Simulation summary

1. amorphous oxide of In and Ga in the atomic ratio 1:1, Ga atom (bonded to 4 O; to 5 O without the defect; 2.29 Å from the defect) at an O vacancy (charge +2; the missing O was bonded to 3 In and 1 Ga; nearest metals In at 2.2 Å, Ga at 2.3 Å, In at 2.5 Å, In at 2.6 Å and Ga at 3.8 Å): LAK on r2SCAN geometries (remark: such values missed their lab check; a learned potential made the glass) nuclear quadrupole coupling constant C_Q of ⁷¹Ga 13.2 MHz
2. CHC adsorbed on Si/Ti-terminated C54-TiSi2(131) (axes a < b < c): rev-vdW-DF2 (remark: this method missed its lab check) ΔE_form (ref. CH4(g) and H2(g)) 2.43 eV